First-principles data

Formula	Case	Method	Remark	Energy difference from the polar Pca2_1 phase, E − E(Pca2_1) [meV per formula unit]
P21/c monoclinic phase of Hf0.75Zr0.25O2 with La dopants at 6.25% of cation sites and charge-neutralizing O vacancies at 1.56% of sites	cell and ions relaxed to zero stress, single Hf23Zr7La2O63 SQS cell	r2SCAN	not checked against measurements	-28.9
antipolar orthorhombic (Pbca) HfO2 with Ba on 3.12% of the cation sites and Nb on 6.25% of the cation sites	stress-free, one quasi-random Hf29Nb2BaO64 cell	r2SCAN	not checked against measurements	-16.3
antipolar o-HfO2 (Pbca) with 6.25% Eu cation substitution compensated by 1.56% vacancies on the O sublattice	cell and ions relaxed to zero stress, single Hf30Eu2O63 SQS cell	r²SCAN+rVV10	not checked against measurements	-14.8
antipolar orthorhombic (Pbca) ZrO2 with Se on 3.12% of the anion sites	Zr32O62Se2 periodic cell, no epitaxial constraint, relaxed lattice	r²SCAN+rVV10	not checked against measurements	-18.2